Computed values

According to WC, a (0 1 0) slab of Co₂VTiSi₂ in P2₁/m (thickness t = 3.6 Å) (remark: doubtful: it includes the strain energy of another functional's geometry) has a specific surface energy of 2.8 J/m².